Simulation summary

Task: estimate the DD-PBE0 on HSE06 geometries result for zinc substituting for silicon (Zn_{Si}) in 3C-SiC (3C polytype, charge +1, spin 3/2, about Td symmetry, nucleus: Si with 4 C at 1.87 to 1.89 Å, 1.87 Å from the atom with the most spin, mean of 12 alike).
Answer: net spin on the atom (in its Voronoi cell) 0.008 electrons

Task: estimate the r2SCAN on HSE06 geometries result for the strontium–vacancy complex (Sr_{Hf}–V_{O}) in hafnium oxide (HfO₂) [Pca2₁, no. 29] (charge +1, spin 1/2, on the O site with 3 Hf at a mean 2.10 Å, about C1 symmetry, nucleus: Hf with 7 O at 2.09 to 2.24 Å, 3.79 Å from the atom with the most spin) (remark: this charge is never the stable one; the electron may be partly the host's own).
Answer: net spin on the atom (in its Voronoi cell) -0.001 electrons

Task: estimate the PBEsol on HSE06 geometries result for the germanium–copper complex (Ge_{Si}–Cuᵢ) in Si-I (charge 0, spin 1/2, about C2v symmetry, nucleus: Si with 4 Si at 2.36 to 2.39 Å and 1 Cu at 2.71 Å, 2.71 Å from the atom with the most spin) (remark: probably depends on the cell's size).
Answer: net spin on the atom (in its Voronoi cell) 0.012 electrons